Crystal, Space group, System, Theory, Remark, Result
Zn2PN3, Cmc21, (100) surface, band alignment in G0W0 (on r²SCAN's bands), -, electron affinity χ at the G_0W_0 level 2.08 eV
LiSiON, Pca21, (010) surface, "G₀W₀@r²SCAN, with the vacuum from r²SCAN", -, "electron affinity χ at the G_0W_0 level -0.80 eV; IP (G0W0, most stable surface) 7.53 eV"
Sr6BiAl(BO3)6, R-3, (3-2-12) surface, "G₀W₀@r²SCAN, with the vacuum from r²SCAN", about 0.3 eV less on a face of like energy, "electron affinity χ at the G_0W_0 level 0.62 eV; IP (G0W0, most stable surface) 7.38 eV"
scandium tellurate (Sc2TeO6), P321, (03-32)-oriented surface, "G₀W₀@r²SCAN, with the vacuum from r²SCAN", about 0.3 eV more on a face of like energy, "electron affinity χ at the G_0W_0 level 3.03 eV; IP (G0W0, most stable surface) 8.77 eV"
ordered In0.5Al0.5N(100) surface, Pna2_1, -, "G₀W₀@r²SCAN, with the vacuum from r²SCAN", -, "electron affinity χ at the G_0W_0 level 3.75 eV; IP (G0W0, most stable surface) 6.82 eV"
scheelite-type BaWO4, I41/a, (001) surface, band alignment in G0W0 (on r²SCAN's bands), -, electron affinity χ at the G_0W_0 level 1.33 eV